Calculated properties

When the third transition state in the aqueous cleavage of the Si-Ge bond of SiH2(GeH3)-GeH3 (a cluster model of SiGe) by water (3 further explicit waters, in pure water, associative path; at this point: 2 H transfers) is calculated with B3LYP-D4/C-PCM, the Si-Ge distance (bond to the leaving group) is 4.095 Å and the magnitude of the imaginary frequency is 1264 cm-1.